crystal & symmetry & case & functional & remark & result \\
\hline
one Pt atom on free-standing monolayer 1H-WSe2 with two Se vacancies, one in each face and as close as they can be & - & - & rev-vdW-DF2 on r2SCAN+rVV10 geometries & the same calculation in r2SCAN+rVV10 missed its lab check & E$_{sheet}$ + E$_{free}$ atom − E$_{sheet}$+atom at the most stable site 5.45 eV; ΔE$_{min}$ (ref. adatom on pristine sheet) -2.78 eV \\
3C-SiC & F-43m & H on C's site, charge +3, no free-carrier scattering & HSE06 (partly with r2SCAN force constants) + T-matrix and Boltzmann transport & the same calculation in r2SCAN missed its lab check on dopants that give free carriers; the defect's scattering is probably a little low; from a small supercell, whose images affect the defect strongly; rough, as an atom is too loosely held to be harmonic & critical defect density n$_c$ for a 10% loss of lattice thermal conductivity (LTC) at 300 K 1.8e+18 cm^-3; critical defect density n$_c$ for a 50% loss of lattice thermal conductivity (LTC) at 300 K 3.7e+19 cm^-3 \\